According to DFT (r2SCAN), AlPdCaSi₂ in I4̄m2 has an average net Bader charge per Ca atom of 1.37 e, an average net Bader charge per Pd atom of -0.98 e, an average net Bader charge per Al atom of 1.87 e and an average net Bader charge per Si atom of -1.13 e.
According to r²SCAN+U, VTaPaO₆ in P3̄1c has an average net Bader charge per Pa atom of 2.94 e, an average net Bader charge per Ta atom of 2.95 e, an average net Bader charge per V atom of 1.63 e and an average net Bader charge per O atom of -1.25 e.